KSbF6 (Fm-3m) by HSE06 → calculated band gap 8.01 eV
AuAlS2 (No. 194) by r²SCAN → shear modulus 34 GPa, Young's modulus 90 GPa
GdRh2 (No. 227) by r²SCAN → bulk modulus 163 GPa
Mo6Co7 (R-3m) by PBE → largest atomic moment 1.16 μB, magnetisation 0.14 T, size of the spin polarisation at Fermi level 12 %, lead of parallel spins over the best other order 3 meV per magnetic atom